Simulation summary

We ran r2SCAN+rVV10 on the Cs-Pt compound Cs2Pt (Pn-3m, no. 224) and found that its formation energy is 0.26 eV per atom.

When CsTaF6 (R-3) is calculated with r2SCAN+rVV10, the formation energy is -3.56 eV per atom.